{"compound": "amorphous In-Zn oxide (In:Zn = 1:2)", "system": "Zn atom (bonded to 4 O; 2.44 Å from the defect) at interstitial H (charge +1; as a hydroxyl; nearest metals Zn at 2.4 Å, Zn at 2.6 Å, Zn at 2.6 Å, Zn at 2.6 Å and Zn at 2.7 Å)", "method": "HSE06 on r2SCAN geometries", "remark": "such values missed their lab check; a learned potential made the glass; the structure isn't a minimum in HSE06", "⁶⁷Zn quadrupole coupling constant (C_Q) [MHz]": 26.1}
{"compound": "amorphous In-Ga-Zn oxide (In:Ga:Zn = 1:3:6)", "system": "Zn atom (bonded to 5 O; 2.38 Å from the defect) at an O vacancy holding two H (charge +2; as one H on metal and a hydroxyl; the missing O was bonded to 1 In, 1 Ga and 2 Zn; nearest metals Ga at 1.9 Å, Zn at 2.0 Å, Zn at 2.2 Å, In at 3.1 Å and Ga at 3.5 Å)", "method": "LAK on r2SCAN geometries", "remark": "such values missed their lab check; a learned potential made the glass", "⁶⁷Zn quadrupole coupling constant (C_Q) [MHz]": -18.7}
{"compound": "amorphous In-Ga-Zn oxide (In:Ga:Zn = 1:1:4)", "system": "Zn atom (bonded to 4 O; 2.27 Å from the defect) at an O vacancy holding two H (charge +2; as one H on metal and a hydroxyl; the missing O was bonded to 1 Ga and 2 Zn; nearest metals Ga at 1.8 Å, Zn at 1.9 Å, Zn at 2.9 Å, Ga at 3.3 Å and Zn at 3.4 Å)", "method": "LAK on r2SCAN geometries", "remark": "such values missed their lab check; a learned potential made the glass; the sign means little, as η is near 1", "⁶⁷Zn quadrupole coupling constant (C_Q) [MHz]": 24.4}
{"compound": "amorphous InGaZnO4 of low density (5.24 g/cm³)", "system": "Zn atom (bonded to 4 O at 1.87 to 2.13 Å), defect-free, quenched sample 7", "method": "r²SCAN", "remark": "such values missed their lab check; a learned potential made the glass; the sign means little, as η is near 1", "⁶⁷Zn quadrupole coupling constant (C_Q) [MHz]": 28.5, "EFG asymmetry parameter η": 0.95}
{"compound": "amorphous Ga-Zn oxide (Ga:Zn = 1:1)", "system": "Zn atom (with a share of the trapped electrons; neighbours O at 1.99, 2.02 and 2.02 Å; nearest metal Ga at 2.62 Å; 1.97 Å from the defect) at an O vacancy holding one H (charge -1; as H on metal; the missing O was bonded to 1 Ga and 3 Zn; nearest metals Ga at 1.5 Å, Zn at 1.7 Å, Zn at 1.8 Å, Zn at 2.0 Å and Ga at 3.3 Å)", "method": "r²SCAN", "remark": "such values missed their lab check; a learned potential made the glass; metals trap two of the electrons, and in HSE06 such forms are almost never as stable as charge +1", "⁶⁷Zn quadrupole coupling constant (C_Q) [MHz]": 20.4, "EFG asymmetry parameter η": 0.48}
{"compound": "a-In–Ga–Zn–O with cation ratio In:Ga:Zn = 3:1:2", "system": "Zn atom (bonded to 4 O at 1.94 to 2.04 Å), defect-free, quenched sample 4", "method": "r2SCAN with semicore states", "remark": "such values missed their lab check; a learned potential made the glass", "⁶⁷Zn quadrupole coupling constant (C_Q) [MHz]": 15.0}
{"compound": "amorphous ternary oxide containing indium and zinc in a mole ratio of 5 to 1", "system": "Zn atom (bonded to 4 O; 3.73 Å from the defect) at an O vacancy holding two H (charge 0; as two H on metals; the missing O was bonded to 3 In; nearest metals In at 2.0 Å, In at 2.1 Å, In at 2.3 Å, In at 2.8 Å and In at 3.3 Å)", "method": "HSE06 on r2SCAN geometries", "remark": "such values missed their lab check; a learned potential made the glass", "⁶⁷Zn quadrupole coupling constant (C_Q) [MHz]": -17.8}
{"compound": "a-In–Ga–Zn–O with cation ratio In:Ga:Zn = 2:1:1", "system": "Zn atom (bonded to 4 O; 1.80 Å from the defect) at an O vacancy (charge +2; the missing O was bonded to 2 In and 2 Zn; nearest metals Zn at 1.8 Å, Zn at 2.1 Å, In at 2.3 Å, In at 2.7 Å and Ga at 3.3 Å)", "method": "LAK on r2SCAN geometries", "remark": "such values missed their lab check; a learned potential made the glass; includes a lasting rearrangement of the glass", "⁶⁷Zn quadrupole coupling constant (C_Q) [MHz]": -28.8}
{"compound": "a-In–Ga–Zn–O with cation ratio In:Ga:Zn = 1:3:2", "system": "Zn atom (bonded to 4 O and 1 H; to 5 O without the defect; 2.11 Å from the defect) at an O vacancy holding two H (charge 0; as two H on metals; the missing O was bonded to 1 Ga and 3 Zn; nearest metals Ga at 1.8 Å, Zn at 2.0 Å, Zn at 2.2 Å, Zn at 2.2 Å and Ga at 3.0 Å)", "method": "HSE06 on r2SCAN geometries", "remark": "such values missed their lab check; a learned potential made the glass", "⁶⁷Zn quadrupole coupling constant (C_Q) [MHz]": -34.3}
{"compound": "amorphous In-Ga-Zn oxide (In:Ga:Zn = 2:1:3)", "system": "Zn atom (bonded to 4 O; 3.85 Å from the defect) at an O vacancy (charge +2; the missing O was bonded to 2 In, 1 Ga and 1 Zn; nearest metals In at 2.4 Å, In at 2.5 Å, Zn at 2.6 Å, Ga at 2.8 Å and Zn at 2.9 Å)", "method": "HSE06 on r2SCAN geometries", "remark": "such values missed their lab check; a learned potential made the glass", "⁶⁷Zn quadrupole coupling constant (C_Q) [MHz]": 25.9}
{"compound": "amorphous In-Ga-Zn oxide (In:Ga:Zn = 5:1:3)", "system": "Zn atom (bonded to 5 O; 2.35 Å from the defect) at interstitial H (charge -1; as a hydroxyl; nearest metals Zn at 2.4 Å, In at 2.5 Å, In at 2.6 Å, In at 2.9 Å and In at 3.1 Å)", "method": "HSE06 on r2SCAN geometries", "remark": "such values missed their lab check; a learned potential made the glass; it may ionize in a larger cell; metals trap two of the electrons, and in HSE06 such forms are almost never as stable as charge +1; includes a lasting rearrangement of the glass", "⁶⁷Zn quadrupole coupling constant (C_Q) [MHz]": 15.9}
{"compound": "amorphous ternary oxide containing indium and zinc in a mole ratio of 1 to 5", "system": "Zn atom (bonded to 4 O; 3.23 Å from the defect) at an O vacancy holding one H (charge -1; as H on metal; the missing O was bonded to 4 Zn; nearest metals Zn at 1.8 Å, Zn at 1.9 Å, Zn at 2.4 Å, Zn at 2.6 Å and Zn at 3.2 Å)", "method": "r²SCAN", "remark": "such values missed their lab check; a learned potential made the glass; it may ionize in a larger cell; metals trap two of the electrons, and in HSE06 such forms are almost never as stable as charge +1", "⁶⁷Zn quadrupole coupling constant (C_Q) [MHz]": 21.0, "EFG asymmetry parameter η": 0.56}